Simulation summary

Formula, Case, Functional, Remark, Isotropic ²⁷Al hyperfine coupling a [MHz], Axial ²⁷Al hyperfine coupling b (A∥ = a + 2b) [MHz]
wurtzite aluminum nitride, "O_N-C_N associate, charge -1, spin 1/2, about Cs symmetry, nucleus: Al with 4 N at 1.86 to 1.91 Å, 3.11 Å from the atom with the most spin, mean of 2 alike", r2SCAN on HSE06 geometries, this charge is never the stable one; the isotropic part lacks core polarization, 30.1, 1.62
alpha-aluminum oxide, "Ta_Al, charge +1, spin 1/2, about C1 symmetry, nucleus: Al with 6 O at 1.84 to 1.99 Å, 3.54 Å from the atom with the most spin", PBEsol on HSE06 geometries, the isotropic part lacks core polarization, 31.3, 1.84